the reaction cyclo[CH2CH2CH2CHCH2CH2CHCH]* → cod* + H* on Rh(211), cod: 1,5-cyclooctadiene / harmonic transition-state theory on RPBE//rev-vdW-DF2 / log10 of the forward rate constant in s⁻¹ at 200 °C 12.1 / log10 of the forward rate constant in s⁻¹ at 300 °C 12.4 / log10 of the forward rate constant in s⁻¹ at 400 °C 12.6 / lg(k_rev/s⁻¹) at 300 °C, site-normalised, unit coverages 6.4
step in which adsorbed CCCHCHCHCC and adsorbed O react to give adsorbed CCCHCCHCC and adsorbed OH on Ru(10-15) / harmonic transition-state theory on rev-vdW-DF2 (remark: this method missed its lab check on barriers) / log10(kf/s⁻¹) at 200 °C, per site at unit coverages 0.0 / log10(kf/s⁻¹) at 300 °C, per site at unit coverages 2.4 / log10(kf/s⁻¹) at 400 °C, per site at unit coverages 4.0 / lg(k_rev/s⁻¹) at 300 °C, site-normalised, unit coverages 3.8
dissociation of adsorbed MoH2 into adsorbed MoH and H on Mo(321) / harmonic transition-state theory on rev-vdW-DF2 (remark: this method missed its lab check on barriers) / log10 of the forward rate constant in s⁻¹ at 200 °C 11.4 / log10 of the forward rate constant in s⁻¹ at 300 °C 11.7 / log10 of the forward rate constant in s⁻¹ at 400 °C 11.9 / lg(k_rev/s⁻¹) at 300 °C, site-normalised, unit coverages 10.5
splitting of surface-bound SiCl into adsorbed chlorine and silicon atoms on Ir(111) / harmonic transition-state theory on rev-vdW-DF2 (remark: this method missed its lab check on barriers) / log10 of the forward rate constant in s⁻¹ at 200 °C 3.0 / log10 of the forward rate constant in s⁻¹ at 300 °C 4.7 / log10 of the forward rate constant in s⁻¹ at 400 °C 5.9 / lg(k_rev/s⁻¹) at 300 °C, site-normalised, unit coverages 9.3